Simulation summary

La2Ga2Se [No. 166]
functional: DFT (r2SCAN)
product λ⟨ω²⟩ of EPC constant and mean square phonon frequency: 72.4 meV²
r2SCAN logarithmically averaged phonon energy ħω_log, with the spin-orbit coupling correction if any: 14.3 meV

Y8C3OS4 [No. 166]
functional: DFT (r2SCAN)
product λ⟨ω²⟩ of EPC constant and mean square phonon frequency: 337 meV²
r2SCAN logarithmically averaged phonon energy ħω_log, with the spin-orbit coupling correction if any: 27.3 meV

Ag7Cd [No. 225]
functional: DFT (r2SCAN)
product λ⟨ω²⟩ of EPC constant and mean square phonon frequency: 28.1 meV²
r2SCAN logarithmically averaged phonon energy ħω_log, with the spin-orbit coupling correction if any: 11.4 meV

CaAg2 [No. 74]
functional: DFT (r2SCAN)
product λ⟨ω²⟩ of EPC constant and mean square phonon frequency: 29.7 meV²
r2SCAN logarithmically averaged phonon energy ħω_log, with the spin-orbit coupling correction if any: 9.0 meV